Computed values

Zr<sub>2</sub>Pt<sub>2</sub>TeS<sub>2</sub>Se<sub>5</sub> in Pm
functional: rSCAN
remark: doubtful: it includes the strain energy of another functional's geometry
formation energy referenced to the Pm phases of Zr<sub>2</sub>Pt<sub>2</sub>S<sub>3</sub>Se<sub>5</sub> and Zr<sub>2</sub>Pt<sub>2</sub>Te<sub>3</sub>Se<sub>5</sub>: 72.90 meV per atom